Simulation summary

crystal & symmetry & case & functional & remark & result \\
\hline
Sc2CoSi2 & P4/mbm & (100) surface plane, 12.2 Å thick film & r²SCAN+rVV10 & - & work function 3.57 eV \\
ZnHg3S2TeSe & Imm2 & - & N12 & - & formation energy -0.21 eV per atom \\
TiMnFeAl & F-43m & (110) surface plane, 8.2 Å thick film & PBEsol & doubtful & magnetic moment 0.68 μB per atom \\
Sn5Te6 & C2/m & - & MACE-MPA-0 (machine-learned potential) & - & lowest optical phonon at the zone centre (negative if imaginary) 21.89 cm⁻¹ \\
CoNi5 & P2/m & - & r²SCAN & - & density of states within about 0.2 eV of the Fermi level 1.046 states/eV per atom; spin polarisation near the Fermi level -74.96 %; largest spin moment on one atom 1.919 μB \\
Ir2Pt & Cmcm & Co_Pt, on 1 of 12 sublattice sites & r²SCAN & - & lattice constant a 3.856 Å; lattice constant b 11.64 Å; lattice constant c 3.866 Å; mean distance from the doped site to its 12 nearest neighbours 2.700 Å; change in volume per atom -0.653 % \\
Co4PtNi3 & R3m & - & MACE-MPA-0 (machine-learned potential) & - & shear modulus (Hill average) 95.32 GPa; Young's modulus (Hill average) 247.0 GPa; elastic constant C11 371.4 GPa; elastic constant C12 146.6 GPa; elastic constant C13 108.2 GPa; elastic constant C33 350.3 GPa \\
CdHg2SeTe2 & Cmc2_1 & - & PET-MAD-S 1.6 (machine-learned potential) & - & lowest optical phonon at the zone centre (negative if imaginary) 22.69 cm⁻¹ \\
B20 NiSi & P213 & W substituting for Si, 1 in 16 & PBEsol & - & density of states within about 0.4 eV of the Fermi level 0.420 states/eV per atom \\
Cs2MnBr6 & Fm-3m & - & PBEsol & doubtful & calculated widest gap near the Fermi level 0.657 eV \\
NbW2S3Te3 & Cm & neutral S vacancy (site 2 of 3), 27-atom cell & HSE06 & - & density of states within about 0.4 eV of the Fermi level 0.273 states/eV per atom \\
Mo2OsTe4 & P-1 & - & r²SCAN & - & electron effective mass 0.75 electron masses \\
FeCo5Ga6 & C2/m & - & WC & - & density of states within about 0.4 eV of the Fermi level 0.535 states/eV per atom \\
RbTlI2 & R-3m & - & r²SCAN & - & elastic constant C44 10.89 GPa; Poisson's ratio (Hill average) 0.312; longitudinal speed of sound in a polycrystal 2.113 km/s; transverse speed of sound in a polycrystal 1.105 km/s; elastic Debye temperature 101.7 K \\
Ru2Co3Ni9Zn2 & Fmm2 & - & PBEsol & - & density 9.830 g/cm³; mean distance to the nearest neighbour 2.467 Å; lattice constant a 7.048 Å; lattice constant b 7.083 Å; lattice constant c 14.05 Å; mean distance from Ni to its 12 nearest neighbours 2.494 Å \\
Al2CO & I-42d & F_O, on 1 of 8 sublattice sites & DD-RSH-CAM & - & calculated widest gap near the Fermi level 2.464 eV; calculated gap between filled and empty levels 0.000 eV \\
TiMo3S5Se3 & P3m1 & - & r²SCAN+D3(BJ) & - & density of states within about 0.4 eV of the Fermi level 0.134 states/eV per atom \\
K2SnHfSe4 & P2/m & - & HSE06 & - & calculated widest gap near the Fermi level 0.565 eV; calculated gap between filled and empty levels 0.565 eV \\
Ga3AlN3As & Cm & In_Al (site 1 of 2), on 1 of 4 sublattice sites & LDA & doubtful: it includes the strain energy of another functional's geometry & substitution energy 2.43 eV \\
MgNi2Si2 & I4/mmm & - & vdW-DF3-opt2 & - & density of states within about 0.2 eV of the Fermi level 0.501 states/eV per atom \\
Sn2SiGe4C & Pm & - & PBEsol & - & density of states within about 0.4 eV of the Fermi level 0.192 states/eV per atom; energy of mixing from Sn2Ge5C and Sn2Si5C in the Pm structure -14.94 meV/atom \\
MgHfZrPd & P4mm & (110) surface plane, 11.5 Å thick film & MGGAC & - & work function 4.01 eV \\
ZrTaW14 & Cmmm & V_W^0 (site 3 of 6), 32-atom supercell & r²SCAN+SOC & - & density of states within about 0.4 eV of the Fermi level 0.465 states/eV per atom \\
ZrTi3Ge2 & I4mm & (100) surface plane, 7.4 Å thick film & r²SCAN & - & density of states within about 0.2 eV of the Fermi level 1.322 states/eV per atom \\
TaPtSe2Te2 & P-3m1 & Bi_Se, on 1 of 8 sublattice sites & optB88-vdW & - & substitution energy 0.70 eV \\
RhCo & P-3m1 & (10-10) surface plane, 9.0 Å thick film & PBEsol & - & surface energy 2.62 J/m² \\
CoPdNi2 & Cm & Co_Pd^0, 36-atom supercell & r²SCAN & doubtful & net spin moment of the cell 36.16 μB \\
CaIrGa4 & Pmma & - & r²SCAN+SOC & - & density of states within about 0.4 eV of the Fermi level 0.237 states/eV per atom \\
Ta2NbCo9 & R-3m & (0001) surface plane, 12.3 Å thick film & HSE06 & doubtful: it includes the strain energy of another functional's geometry & surface energy 0.41 J/m² \\
SrNiGe2 & Cmcm & (001) surface plane, 4.2 Å thick film & r²SCAN & - & density of states within about 0.2 eV of the Fermi level 0.691 states/eV per atom \\
Ru4FeIr4 & I4/mmm & (100) surface, 8.0 Å film & HSE06 & - & density of states within about 0.2 eV of the Fermi level 0.648 states/eV per atom; spin polarisation near the Fermi level -11.81 %; largest spin moment on one atom 3.606 μB \\
LaZnAl & Pnma & - & r²SCAN & - & density of states within about 0.4 eV of the Fermi level 0.487 states/eV per atom \\